crystal	symmetry	case	functional	result	observed
Pb2FeNbO6	Fm-3m	-	PBE+U	largest spin moment on one atom 4.310 μB	PbFe0.5Nb0.5O3 (alloy, rhombohedral perovskite, R3): ordered moment 0.8 μB (polycrystal, for Fe, 77 K, neutron diffraction)
GaAlP2	P-4m2	lattice parameters set to GaAlAs2 values	PBEsol	lowest optical phonon at the zone centre (negative if imaginary) 130.4 cm⁻¹; mean electronic relative permittivity 10.24	-
zinc germanium nitride (ZnGeN2)	P3m1	under biaxial strain of +1.5% in the (0001) plane	LAK	theoretical band gap 0.00 eV	unstrained ZnGeN2 (Pna21): band gap 3.2 eV
B2 table salt	-	-	PBE	hole mass (harmonic mean over directions) 1.305 m_e	-
WS2	-	sheet, +0.5% biaxial strain in its plane	HSE06	ionization energy 6.23 eV	-
Fe3Co3Ni4	P4mm	-2% uniaxial strain along [001]	PBE	mean transverse strain 0.707 %	-
SnSb2Te4	-	two-dimensional structure, uniaxial ΔL/L_0 = +1.5% along the in-plane direction orthogonal to a shortest lattice vector	PBEsol	theoretical band gap 0.50 eV	-
TiCo	P4/mmm	at 9 GPa	EAM (force field)	volume 13.3 Å³/atom	-
TaNbCo6	P-6m2	-	PBEsol	density of states within about 0.2 eV of the Fermi level 0.977 states/eV per atom	-
Cd2Sn2S3Te	Pmmm	at 3 GPa	PBE	longest distance from Te to its first shell of neighbours 2.969 Å; change in volume -4.790 %	-
Ag2ZnSnH8	P3m1	-	MS2	density of states within about 0.4 eV of the Fermi level 0.104 states/eV per atom	-
W2Se3Te	P3m1	under biaxial strain of -0.5% in the (0001) plane	PBE0@PBE	theoretical smallest direct gap 2.465 eV	-